ordered W0.75Mo0.25SeTe [Pm], neutral Te vacancy (VTe) (site 2 of 4), 24-site supercell by optB88-vdW => net spin moment of the cell 0.000 μB, largest spin moment on one atom 0.001 μB
ordered MoSe0.5Te1.5 [P3m1], neutral Te vacancy (VTe) (site 2 of 3), 24-site supercell by r²SCAN+rVV10 (remark: doubtful) => net spin moment of the cell 0.125 μB, largest spin moment on one atom 0.048 μB
GaAl3As4 [Amm2], neutral As vacancy (next to 4 Al), 32-atom cell by optB88-vdW (remark: doubtful) => net spin moment of the cell 0.443 μB, largest spin moment on one atom 0.036 μB
tetragonal AgInSe2, Pb incorporated on the In sublattice (PbIn), 1 of 8 replaced by LDA (remark: doubtful) => net spin moment of the cell 0.483 μB, largest spin moment on one atom 0.087 μB
ordered In0.25Ga0.5Al0.25As [P-4m2], neutral As vacancy (VAs) (next to 2 Ga and 2 In), 64-site supercell by r²SCAN+D3(BJ) => net spin moment of the cell 1 μB, largest spin moment on one atom 0.083 μB
Mg2VBr6 [P-31m], Ni incorporated on the Mg sublattice (Ni_{Mg}), 1 of 6 replaced by GGA-PBEsol (remark: doubtful: the moment doesn't fit the electron count, so bands are partly filled on this k-mesh) => net spin moment of the cell 10.12 μB, largest spin moment on one atom 2.503 μB
In2GaAlP4 [R3m], neutral P-on-Ga antisite, 32-atom cell by LDA (remark: doubtful) => net spin moment of the cell 0.082 μB
SnC [I-4m2], neutral H in an interstitial position (H_{i}), biaxial ε∥ = -1.5% on (001), 32 atoms/cell by GGA-PBEsol (remark: doubtful) => net spin moment of the cell 0.108 μB, largest spin moment on one atom 0.014 μB
ordered Mg0.2Zn0.8S0.8Se0.2 [Cm], P incorporated on the S sublattice (PS) (site 2 of 4), 1 of 12 replaced by GGA-PBEsol (remark: doubtful) => net spin moment of the cell 0.370 μB, largest spin moment on one atom 0.066 μB
ordered Ga0.5Al0.5As [P1], neutral Al vacancy (VAl) (site 2 of 3), 24-site supercell by MS2 (remark: doubtful) => net spin moment of the cell 1.065 μB
ScHF2 [P4/mmm], O incorporated on the F sublattice (OF), 6.25% O-doped by GGA-PBEsol => net spin moment of the cell 1 μB, largest spin moment on one atom 0.228 μB
Al2GaBNP3 [Amm2], O incorporated on the N sublattice (ON), 1 of 4 replaced by r²SCAN (remark: doubtful) => net spin moment of the cell 0.259 μB, largest spin moment on one atom 0.052 μB